Computed values

According to HSE06 hybrid DFT, gold on the aluminum site (AuAl) in aluminum antimonide (AlSb) (remark: this charge state isn't settled) has a nearest-neighbour Au–Sb distance, charge state +1 of 2.65 Å and an off-center distance of the Au dopant, charge state +1 of 0.11 Å.